Simulation summary

When MnGa2Cl4 (Pbam) is calculated with r2SCAN+U+rVV10, the E(VB) − E(VB−1) in the spin channel of the valence-band maximum is 0.08 eV.
When MgAg2In (Fm-3m) is calculated with r2SCAN, the 400–700 nm absorption cross section per volume of a sphere in water in the small-particle limit is 9.1 μm²/μm³ and the 700–1350 nm absorption cross section per volume of a sphere in water in the small-particle limit is 6.3 μm²/μm³.